Calculated properties

GaIr4Mn in P-6m2, No. 187 by r²SCAN => magnetic moment 0.00 μB per atom
Eu2Si in Pnma, No. 62 by r²SCAN => magnetic moment 4.67 μB per atom
Hf9Zr5Ge2O32 in P1 by HSE06 => magnetic moment 0.00 μB per atom
Cu2NiW in P4/nmm, No. 129 by r²SCAN => magnetic moment 0.00 μB per atom